r2SCAN+rVV10 gives a cobalt substitutional on niobium (Co_Nb) in cubic double perovskite AlNbO6Sr2 (substituted fraction x = 1/4) a substitutional energy of 9.0 eV.
HSE06 hybrid DFT predicts that Al3Au4GaZr4 (P-43m) has an elastic-constant Debye temperature TD of 321.5 K.
HSE06 hybrid DFT predicts that Po substituting for Te in a sheet of Ti2TeSe6 (1 in 5) has a calculated largest spacing between adjacent energy levels near the Fermi level of 0.949 eV and a calculated occupied-unoccupied gap of 0.949 eV.
HSE06 hybrid DFT gives a neutral missing nitrogen atom (v_N) (next to 1 B) in BGa2N3 (Imm2) (30-atom cell, chemical potentials of the pure elements) (remark: doubtful: it includes the strain energy of another functional's geometry) an E_form of 3.7 eV.
HSE06 hybrid DFT predicts that a (010)-oriented surface of HgTe4Zn3 (Cm) (thickness t = 4.4 Å) has a calculated Eg^dir of 2.769 eV.
AM05 gives MgO7Zn6 (R3) a calculated largest spacing between adjacent energy levels near the Fermi level of 1.063 eV and a calculated occupied-unoccupied gap of 1.063 eV.
DFT-LDA predicts that a (100)-oriented surface of CuGa2LaZn (I-4m2) (thickness t = 8.5 Å) has a workfunction of 3.8 eV.
MACE-MPA-0 (machine-learned potential) predicts that a neutral missing platinum atom (v_Pt) (next to 2 Ge and 10 Pt) in GePt5 (C2/m) (36-atom host supercell, Pt-rich regime) has an E_form of 0.7 eV.
HSEsol predicts that a nickel substitutional on zinc (Ni_Zn) in RuTi2Zn (P4/mmm) (substituted fraction x = 1/8) has a N(E) within ~0.4 eV of EF of 0.378 states/eV per atom.
HSE03 predicts that a (110)-oriented surface of NbSc2Zn (P4/mmm) (thickness t = 6.5 Å) has a calculated Eg of 0.0 eV.
SevenNet-l3i5 (machine-learned potential) predicts that Ag4Ti3 (I4/mmm) has a volume of 17 Å3/atom.
EAM (force field) predicts that AgCuFe2Pd6 (Cm) has a bulk elastic modulus of 171 GPa.